Q: What does DFT (r2SCAN) give for Pd₃Sn on a ZnO(0001̄) substrate?
A: The interfacial energy is 1.24 J/m².